DFT results

formula & symmetry & functional & result \\
\hline
CdAg₃ & #221 & r2SCAN & average volume per atom 18.0 Å3/atom \\
Cd2Pb2SeTe3 & Fmm2 & mBJ & theoretical band gap Eg 1.34 eV \\